Computed values

According to r2SCAN, SrFeGa3 (Pm-3m, no. 221) has an absorption of a small sphere in water (400 to 700 nm) of 11 μm²/μm³ and an absorption of a small sphere in water (700 to 1350 nm) of 3.4 μm²/μm³. At the r2SCAN level, LaMg3Sn2 (C2/m, no. 12) shows an absorption of a small sphere in water (400 to 700 nm) of 12 μm²/μm³ and an absorption of a small sphere in water (700 to 1350 nm) of 5.0 μm²/μm³. According to r2SCAN, YRh3Si2 (P6/mmm, no. 191) has an absorption of a small sphere in water (400 to 700 nm) of 21 μm²/μm³ and an absorption of a small sphere in water (700 to 1350 nm) of 3.8 μm²/μm³. According to r2SCAN, Hf3Zr4Co2 (C2/m, no. 12) has an absorption of a small sphere in water (400 to 700 nm) of 14 μm²/μm³ and an absorption of a small sphere in water (700 to 1350 nm) of 4.9 μm²/μm³. At the r2SCAN level, Ba2Ca3Pt2 (C2/m, no. 12) shows an absorption of a small sphere in water (400 to 700 nm) of 34 μm²/μm³ and an absorption of a small sphere in water (700 to 1350 nm) of 7.2 μm²/μm³. According to r2SCAN, La2MgCo (P4/mmm) has an absorption of a small sphere in water (400 to 700 nm) of 16 μm²/μm³ and an absorption of a small sphere in water (700 to 1350 nm) of 6.0 μm²/μm³. At the r2SCAN level, Y2W2C3 (C2/m, no. 12) shows an absorption of a small sphere in water (400 to 700 nm) of 15 μm²/μm³ and an absorption of a small sphere in water (700 to 1350 nm) of 6.5 μm²/μm³. According to r2SCAN+rVV10, Ca3Pd4Bi8 (Pbam, no. 55) has an absorption of a small sphere in water (400 to 700 nm) of 21 μm²/μm³ and an absorption of a small sphere in water (700 to 1350 nm) of 4.7 μm²/μm³. According to r2SCAN, BaAuGe (P63/mmc) has an absorption of a small sphere in water (400 to 700 nm) of 29 μm²/μm³ and an absorption of a small sphere in water (700 to 1350 nm) of 5.4 μm²/μm³. At the r2SCAN level, Mg8In3Ga2 (Cmmm) shows an absorption of a small sphere in water (400 to 700 nm) of 8.7 μm²/μm³ and an absorption of a small sphere in water (700 to 1350 nm) of 4.1 μm²/μm³. According to r2SCAN, Pt2Sn (Pnma) has an absorption of a small sphere in water (400 to 700 nm) of 15 μm²/μm³ and an absorption of a small sphere in water (700 to 1350 nm) of 4.8 μm²/μm³. At the r2SCAN level, RuCu5Zn6 (Immm, no. 71) shows an absorption of a small sphere in water (400 to 700 nm) of 22 μm²/μm³ and an absorption of a small sphere in water (700 to 1350 nm) of 3.4 μm²/μm³.